Simulation summary

Mg$_{2}$LiAlTe$_{4}$ [I-42m, no. 121] was studied in SevenNet-0 (machine-learned potential), where its mean atomic volume equals 33 A^3/atom.
LiTiRhSn [F-43m, no. 216] was studied in DFT (PBEsol), where its mean atomic volume equals 15 A^3/atom.